crystal	case	theory	remark	E_seg at the most stable site, relative to a bulk TiSi2 interstitial site (negative = bound) [eV]
interstitial N at the coincidence interface of C54 TiSi2(001) with N-terminated TiN(111)	one solute atom per 1.38 nm², matched at 7:19 surface cells, rotated by 4.2°, TiN strained by -3.1% and -3.6%, with a the shortest axis and c the longest	r²SCAN	not checked against measurements; an idealized interface, with no sites tried inside the TiN	-1.80